Calculations on ordered Si<sub>0.5</sub>Ge<sub>0.5</sub>O<sub>2</sub> (P6<sub>3</sub>mc, no. 186) with DFT-PBEsol yield a crystal density of 2.412 g/cc, an average distance from each atom to its closest neighbor of 1.628 Å, an a-axis length of 5.434 Å, a lattice parameter c of 8.868 Å, a mean bond length at the Si site for 4-fold coordination of 1.611 Å and a mean bond length at the Ge site for 4-fold coordination of 1.716 Å.
Calculations on HfZr<sub>5</sub>N<sub>6</sub>O<sub>3</sub> (Cm, no. 8) with DFT-PBEsol yield a crystal density of 7.146 g/cc, an average distance from each atom to its closest neighbor of 2.121 Å, an a-axis length of 13.41 Å, a unit cell dimension b of 3.292 Å, a lattice parameter c of 8.188 Å and a conventional-cell β of 99.75 deg.
Calculations on InGa7Al2As10 (Pm) with DFT-PBE yield a crystal density of 4.815 g/cc, an average distance from each atom to its closest neighbor of 2.489 Å, an a-axis length of 7.082 Å, a unit cell dimension b of 4.104 Å, a lattice parameter c of 16.85 Å and a conventional-cell β of 97.99 deg.
With DFT-PBE, we obtain for Ti3Nb (Fm-3m) a crystal density of 5.656 g/cc, an average distance from each atom to its closest neighbor of 2.825 Å, an a-axis length of 6.524 Å, a mean bond length at the Nb site for 8-fold coordination of 2.825 Å and a mean bond length at the Ti site for 8-fold coordination of 2.825 Å.
Calculations on In<sub>2</sub>GaAlO<sub>6</sub> (Cm, no. 8) with DFT-PBEsol yield a crystal density of 6.248 g/cc, an average distance from each atom to its closest neighbor of 1.947 Å, an a-axis length of 11.23 Å, a unit cell dimension b of 3.101 Å, a lattice parameter c of 6.654 Å and a conventional-cell β of 104.3 deg.
With DFT-PBEsol, we obtain for Sr<sub>2</sub>ZrTiO<sub>6</sub> (P4/mmm, no. 123) a crystal density of 5.272 g/cc, an average distance from each atom to its closest neighbor of 2.140 Å, an a-axis length of 5.658 Å, a lattice parameter c of 4.037 Å and a mean bond length at the Sr site for 12-fold coordination of 2.838 Å.
Calculations on Cu3Au-type Ag<sub>3</sub>Au with DFT-PBE yield a crystal density of 12.15 g/cc, an average distance from each atom to its closest neighbor of 2.930 Å, an a-axis length of 4.144 Å, a mean bond length at the Ag site for 12-fold coordination of 2.930 Å and a mean bond length at the Au site for 12-fold coordination of 2.930 Å.
With DFT-PBE, we obtain for GdErV<sub>2</sub>O<sub>8</sub> (I-4m2, no. 119) a crystal density of 5.568 g/cc, an average distance from each atom to its closest neighbor of 1.823 Å, an a-axis length of 7.227 Å, a lattice parameter c of 6.330 Å, a mean bond length at the Er site for 8-fold coordination of 2.387 Å and a mean bond length at the Gd site for 8-fold coordination of 2.408 Å.
With PBE+D3(BJ), we obtain for H4AsF (Cmc21) a crystal density of 1.064 g/cc, an average distance from each atom to its closest neighbor of 1.335 Å and a mean bond length at the As site for 3-fold coordination of 1.520 Å.
With DFT (r2SCAN), we obtain for Ta<sub>4</sub>Fe<sub>4</sub>BiSb<sub>3</sub> (P-43m, no. 215) a crystal density of 12.01 g/cc, an average distance from each atom to its closest neighbor of 2.566 Å, an a-axis length of 5.947 Å, a mean bond length at the Sb site for 4-fold coordination of 2.566 Å and a mean bond length at the Bi site for 4-fold coordination of 2.603 Å.
Calculations on Al3GaP4 (P-43m) with DFT-PBE yield a crystal density of 2.732 g/cc, an average distance from each atom to its closest neighbor of 2.383 Å, an a-axis length of 5.506 Å, a mean bond length at the Al site for 4-fold coordination of 2.382 Å and a mean bond length at the Ga site for 4-fold coordination of 2.391 Å.
With DFT-PBEsol, we obtain for ordered Hf<sub>0.5</sub>Ti<sub>0.5</sub>O<sub>2</sub> (I4<sub>1</sub>/a, no. 88) a crystal density of 7.631 g/cc, an average distance from each atom to its closest neighbor of 1.896 Å, an a-axis length of 4.940 Å, a lattice parameter c of 10.36 Å, a mean bond length at the Hf site for 4-fold coordination of 2.134 Å and a mean bond length at the Ti site for 4-fold coordination of 1.848 Å. Experiment gives Hf0.5Ti0.5O2 (Pbcn) a density of 7.21 g/cm³.